Calculated properties

ωB97M-V/C-PCM//B3LYP-D4 run on the aqueous reaction CH3C(O)OOH + Ge(OH)(GeH3)2(SiH3) → CH3COOH + Ge(OH)(GeH3)(SiH3)(OGeH3), undissociated molecules at 1 mol/L in pure water, no explicit solvent (remark: checked against only a few measurements) finished: free-energy change ΔG from reactants to products at 25 °C = -358.7 kJ/mol
r2SCAN-D4/SMD//B3LYP-D4 run on aqueous reaction H2O + H9N3O2Si3 (SMILES O[Si]1(O)N[SiH2]N[SiH2]N1) → Si(OH)3(NHSiH2NHSiH2NH2), undissociated solutes at 1 mol L⁻¹ in pure water, no explicit solvent molecules (remark: checked against only a few measurements) finished: free-energy change ΔG from reactants to products at 25 °C = -36.7 kJ/mol
r2SCAN-D4/SMD//B3LYP-D4 run on aq. reaction producing SiH2(OH)(NH2) + SiH3(NH2) from SiH2(NH2)(NHSiH3) + H2O, undissociated solutes at 1 mol L⁻¹ in pure water, no explicit solvent molecules (remark: checked against only a few measurements) finished: free-energy change ΔG from reactants to products at 25 °C = -41.1 kJ/mol
LC-ωPBE-D3(BJ)/SMD//B3LYP-D4 run on aq. reaction producing H2O + GeCl(OH)3 from HCl + Ge(OH)4, undissociated solutes at 1 mol L⁻¹ in pure water, no explicit solvent molecules (remark: checked against only a few measurements) finished: free-energy change ΔG from reactants to products at 25 °C = -24.9 kJ/mol
ωB97M-V/SMD//B3LYP-D4 run on the aqueous reaction H2O + Si(OH)3(NHSi(OH)3) → Si(OH)3(NH2) + Si(OH)4, undissociated molecules at 1 mol/L in pure water, no explicit solvent (remark: checked against only a few measurements) finished: free-energy change ΔG from reactants to products at 25 °C = -41.4 kJ/mol, electronic reaction energy = -20.2 kJ/mol
PBE0-D3(BJ)/SMD//B3LYP-D4 run on the aqueous reaction HBr + S(GeH3)(GeH2OH) → GeH2Br(OH) + SH(GeH3), undissociated molecules at 1 mol/L in pure water, no explicit solvent (remark: checked against only a few measurements) finished: free-energy change ΔG from reactants to products at 25 °C = -36.8 kJ/mol
ωB97M-V/C-PCM//B3LYP-D4 run on aq. reaction producing GeF(OH)3 + SH(GeH3) from HF + Ge(OH)3(SGeH3), undissociated solutes at 1 mol L⁻¹ in pure water, no explicit solvent molecules (remark: checked against only a few measurements) finished: free-energy change ΔG from reactants to products at 25 °C = -20.7 kJ/mol
LC-ωPBE-D3(BJ)/SMD//B3LYP-D4 run on aq. reaction producing Si(OH)4 + AsH3 from H2O + Si(OH)3(AsH2), undissociated solutes at 1 mol L⁻¹ in pure water, no explicit solvent molecules (remark: checked against only a few measurements) finished: free-energy change ΔG from reactants to products at 25 °C = -84.3 kJ/mol
ωB97M-V/SMD//B3LYP-D4 run on aq. reaction producing H2O + Ge(OH)(SiH3)2(OSiH3) from H2O2 + Ge(OH)(SiH3)3, undissociated solutes at 1 mol L⁻¹ in pure water, no explicit solvent molecules (remark: checked against only a few measurements) finished: free-energy change ΔG from reactants to products at 25 °C = -440.7 kJ/mol, electronic reaction energy = -456.0 kJ/mol
ωB97M-V/SMD//B3LYP-D4 run on aq. reaction producing PH2Br + InBrCl2(H2O) from Br2 + InCl2(PH2)(H2O), undissociated solutes at 1 mol L⁻¹ in pure water, no explicit solvent molecules (remark: checked against only a few measurements) finished: free-energy change ΔG from reactants to products at 25 °C = -179.2 kJ/mol, electronic reaction energy = -182.1 kJ/mol
LC-ωPBE-D3(BJ)/SMD//B3LYP-D4 run on aqueous reaction H11N5Si3 (SMILES N[Si]1(N)N[SiH2]N[SiH2]N1) + H3PO4 → Si(NH2)2(OP(O)(OH)2)(NHSiH2NHSiH2NH2), undissociated solutes at 1 mol L⁻¹ in pure water, no explicit solvent molecules (remark: checked against only a few measurements) finished: free-energy change ΔG from reactants to products at 25 °C = -71.4 kJ/mol
LC-ωPBE-D3(BJ)/SMD//B3LYP-D4 run on the aqueous reaction H2O2 + SiH(OH)(SiH3)2 → H2O + Si(OH)2(SiH3)2, undissociated molecules at 1 mol/L in pure water, no explicit solvent (remark: checked against only a few measurements) finished: free-energy change ΔG from reactants to products at 25 °C = -431.2 kJ/mol
DLPNO-CCSD(T)/CBS//B3LYP-D4 plus ωB97M-V/SMD solvation run on HF + As(OH)2(OAs(OH)2) → AsF(OH)2 + As(OH)3 (in water), undissociated solutes at 1 mol L⁻¹ in pure water, no explicit solvent molecules (remark: checked against only a few measurements; the continuum hydrates HF too weakly) finished: free-energy change ΔG from reactants to products at 25 °C = -33.0 kJ/mol
ωB97M-V/SMD//B3LYP-D4 run on aqueous reaction H2O2 + H16Si10 (SMILES [SiH2]1[SiH]2[SiH2][SiH]3[SiH2][SiH]1[SiH2][SiH]([SiH2]2)[SiH2]3) → H2O + H16OSi10 (SMILES O1[SiH2][SiH]2[SiH2][SiH]3[SiH2][SiH]1[SiH2][SiH]([SiH2]2)[SiH2]3), undissociated solutes at 1 mol L⁻¹ in pure water, no explicit solvent molecules (remark: checked against only a few measurements) finished: free-energy change ΔG from reactants to products at 25 °C = -463.4 kJ/mol, electronic reaction energy = -477.6 kJ/mol
r2SCAN-D4/SMD//B3LYP-D4 run on aq. reaction producing CH3(NH2) + Si(OH)4 from Si(OH)3(CH2NH2) + H2O, undissociated solutes at 1 mol L⁻¹ in pure water, no explicit solvent molecules (remark: checked against only a few measurements) finished: free-energy change ΔG from reactants to products at 25 °C = -122.7 kJ/mol
r2SCAN-D4/SMD//B3LYP-D4 run on aq. reaction producing SiH2Cl(SiH3) + SiH4 from HCl + SiH2(SiH3)2, undissociated solutes at 1 mol L⁻¹ in pure water, no explicit solvent molecules (remark: checked against only a few measurements) finished: free-energy change ΔG from reactants to products at 25 °C = -74.9 kJ/mol
DLPNO-CCSD(T)/CBS//B3LYP-D4 plus ωB97M-V/SMD solvation run on aqueous reaction H3PO4 + Sn(OH)2(CH3)(OSn(OH)3) → Sn(OH)3(OP(O)(OH)2) + Sn(OH)3(CH3), undissociated solutes at 1 mol L⁻¹ in pure water, no explicit solvent molecules (remark: checked against only a few measurements) finished: free-energy change ΔG from reactants to products at 25 °C = -6.1 kJ/mol
r2SCAN-D4/SMD//B3LYP-D4 run on the aqueous reaction CH3C(O)OOH + SiF2(SiH3)2 → CH3COOH + SiF2(SiH3)(OSiH3), undissociated molecules at 1 mol/L in pure water, no explicit solvent (remark: checked against only a few measurements) finished: free-energy change ΔG from reactants to products at 25 °C = -532.9 kJ/mol
DLPNO-CCSD(T)/CBS//B3LYP-D4 plus ωB97M-V/SMD solvation run on Sn(OH)2(CH3)(OSn(OH)2(CH3)) + H2O → 2 Sn(OH)3(CH3) in water, undissociated solutes at 1 mol L⁻¹ in pure water, no explicit solvent molecules (remark: checked against only a few measurements) finished: free-energy change ΔG from reactants to products at 25 °C = -6.3 kJ/mol
DLPNO-CCSD(T)/CBS//B3LYP-D4 plus ωB97M-V/SMD solvation run on aq. reaction producing SiF(ONH2)(NHSiH3)2 + SiH3(NH2) from SiF(NHSiH3)3 + NH2OH, undissociated solutes at 1 mol L⁻¹ in pure water, no explicit solvent molecules (remark: checked against only a few measurements) finished: free-energy change ΔG from reactants to products at 25 °C = -21.3 kJ/mol
ωB97M-V/SMD//B3LYP-D4 run on aq. reaction producing H2O + Si(OH)3(OCH2SiH3) from H2O2 + Si(OH)3(CH2SiH3), undissociated solutes at 1 mol L⁻¹ in pure water, no explicit solvent molecules (remark: checked against only a few measurements) finished: free-energy change ΔG from reactants to products at 25 °C = -306.9 kJ/mol, electronic reaction energy = -322.5 kJ/mol
ωB97M-V/C-PCM//B3LYP-D4 run on aqueous reaction CH3C(O)OOH + H16Si10 (SMILES [SiH2]1[SiH]2[SiH2][SiH]3[SiH2][SiH]1[SiH2][SiH]([SiH2]2)[SiH2]3) → CH3COOH + H16OSi10 (SMILES O[SiH]1[SiH]2[SiH2][SiH]3[SiH2][SiH]([SiH2]2)[SiH2][SiH]1[SiH2]3), undissociated solutes at 1 mol L⁻¹ in pure water, no explicit solvent molecules (remark: checked against only a few measurements) finished: free-energy change ΔG from reactants to products at 25 °C = -400.5 kJ/mol
ωB97M-V/SMD//B3LYP-D4 run on the aqueous reaction HCl + Sn(OH)3(OSi(OH)3) → Si(OH)4 + SnCl(OH)3, undissociated molecules at 1 mol/L in pure water, no explicit solvent (remark: checked against only a few measurements) finished: free-energy change ΔG from reactants to products at 25 °C = -60.1 kJ/mol, electronic reaction energy = -52.0 kJ/mol
r2SCAN-D4/SMD//B3LYP-D4 run on aqueous reaction HF + H16Si10 (SMILES [SiH2]1[SiH]2[SiH2][SiH]3[SiH2][SiH]1[SiH2][SiH]([SiH2]2)[SiH2]3) → H17FSi10 (SMILES F[SiH]1[SiH2][SiH]2[SiH2][SiH]([SiH3])[SiH2][SiH]([SiH2]1)[SiH2]2), undissociated solutes at 1 mol L⁻¹ in pure water, no explicit solvent molecules (remark: checked against only a few measurements; the continuum hydrates HF too weakly) finished: free-energy change ΔG from reactants to products at 25 °C = -51.8 kJ/mol
DLPNO-CCSD(T)/CBS//B3LYP-D4 plus ωB97M-V/SMD solvation run on aq. reaction producing GeH4 + GeF(OH)(GeH3)2 from HF + Ge(OH)(GeH3)3, undissociated solutes at 1 mol L⁻¹ in pure water, no explicit solvent molecules (remark: checked against only a few measurements; the continuum hydrates HF too weakly) finished: free-energy change ΔG from reactants to products at 25 °C = -34.5 kJ/mol
r2SCAN-D4/SMD//B3LYP-D4 run on aq. reaction producing GeF(OH)2(SiH3) + SiH4 from HF + Ge(OH)2(SiH3)2, undissociated solutes at 1 mol L⁻¹ in pure water, no explicit solvent molecules (remark: checked against only a few measurements; the continuum hydrates HF too weakly) finished: free-energy change ΔG from reactants to products at 25 °C = -72.8 kJ/mol
PBE0-D3(BJ)/SMD//B3LYP-D4 run on the aqueous reaction H3PO4 + [Si(OH)3(OB(OH)3)]⁻ → Si(OH)3(OP(O)(OH)2) + [B(OH)4]⁻, undissociated molecules at 1 mol/L in pure water, no explicit solvent (remark: checked against only a few measurements) finished: free-energy change ΔG from reactants to products at 25 °C = 17.7 kJ/mol
PBE0-D3(BJ)/SMD//B3LYP-D4 run on HF + Ti(OH)2(OOH)(NHTi(OH)3) → TiF(OH)2(OOH) + Ti(OH)3(NH2) (in water), undissociated solutes at 1 mol L⁻¹ in pure water, no explicit solvent molecules (remark: checked against only a few measurements; the continuum hydrates HF too weakly) finished: free-energy change ΔG from reactants to products at 25 °C = -86.2 kJ/mol
ωB97M-V/SMD//B3LYP-D4 run on aqueous reaction H3PO4 + Si(OH)3(OSi(OH)2(OSi(OH)3)) → Si(OH)2(OSi(OH)3)(OP(O)(OH)2) + Si(OH)4, undissociated solutes at 1 mol L⁻¹ in pure water, no explicit solvent molecules (remark: checked against only a few measurements) finished: free-energy change ΔG from reactants to products at 25 °C = 0.5 kJ/mol, electronic reaction energy = 4.5 kJ/mol
DLPNO-CCSD(T)/CBS//B3LYP-D4 plus ωB97M-V/SMD solvation run on the aqueous reaction HCl + Ge(OH)3(OSiH3) → SiH3(OH) + GeCl(OH)3, undissociated molecules at 1 mol/L in pure water, no explicit solvent (remark: checked against only a few measurements) finished: free-energy change ΔG from reactants to products at 25 °C = -23.5 kJ/mol
r2SCAN-D4/SMD//B3LYP-D4 run on formation of Si(CH3)3(NH2) and SiF(OH)3 from Si(CH3)3(NHSi(OH)3) and HF in aqueous solution, undissociated solutes at 1 mol L⁻¹ in pure water, no explicit solvent molecules (remark: checked against only a few measurements; the continuum hydrates HF too weakly) finished: free-energy change ΔG from reactants to products at 25 °C = -74.5 kJ/mol
ωB97M-V/C-PCM//B3LYP-D4 run on aqueous reaction H2O + H8O13Si8 (SMILES O[Si]12O[SiH]3O[SiH]4O[SiH]5O[SiH](O3)O[SiH](O[SiH](O5)O[SiH](O4)O1)O2) → H10O14Si8 (SMILES O[SiH]1O[SiH]2O[SiH]3O[SiH](O1)O[SiH]1O[SiH](O3)O[SiH](O2)O[Si](O)(O)O1), undissociated solutes at 1 mol L⁻¹ in pure water, no explicit solvent molecules (remark: checked against only a few measurements) finished: free-energy change ΔG from reactants to products at 25 °C = 21.6 kJ/mol